DFT results

Task: estimate the r2SCAN+rVV10 result for the (010) surface of AsOF in Cc (ending in AsF over O, from the bulk band edges).
Answer: valence band maximum below the vacuum level 6.79 eV

Q: What does r2SCAN+U give for the (001) surface of CoSO4 in Cmcm (ending in half a plane of Co over O, from the bulk band edges)?
A: The valence band maximum below the vacuum level is 6.47 eV.